[one-shot HSE06 on r2SCAN+rVV10 orbitals and geometries] unsupported (001) nanosheet comprising 6 cationic layers of orthorhombic Pca21-HfO2, c as the polar axis, each termination takes up 1 HCl per cell of area 26 Å², terminations named for their as-cleaved polarity (remark: not checked against measurements; the film left that phase as it relaxed, and what it became depends on the search; rough, as the bare film leaves this phase): ΔE per adsorbed HCl with respect to the clean film (negative when adsorption is favored) = -1.817 eV
[HSE06 on r2SCAN+rVV10 geometries] free-standing (112) slab of tetragonal (P42/nmc) Hf0.5Zr0.5O2 with 8 cation layers, indexed using lattice parameters 3.6, 3.6 and 5.2 Å, Hf planes alternating with Zr planes, 3 O-to-NH exchange(s) per 37 Å² on each of the two surfaces (remark: not checked against measurements; rough, as the bare film leaves this phase): total-energy change per substitution of NH for O on the bare film, with uptake of NH3 and release of H2O (negative when energetically favoured) = 0.952 eV
[PBEsol on r2SCAN+rVV10 geometries] unsupported (001) nanosheet comprising 8 cationic layers of orthorhombic Pca21-ZrO2, c as the polar axis, each termination takes up 2 H2O per cell of area 27 Å², terminations named for their as-cleaved polarity (remark: the same calculation in r2SCAN+rVV10 missed its lab check; the film left that phase as it relaxed, and what it became depends on the search; rough, as the bare film leaves this phase): ΔE per adsorbed H2O with respect to the clean film (negative when adsorption is favored) = -1.432 eV